DFT results

r2SCAN+rVV10 gives Sc2GeSb2Te7 (P-3m1) (+2% biaxial strain in the (0001) plane) a perpendicular strain ε⊥ along the (0001) normal of -1.546 %. r²SCAN gives Re4S4Te3Se (R3m) (+0.5% biaxial strain in the (0001) plane) a perpendicular strain ε⊥ along the (0001) normal of -0.288 %.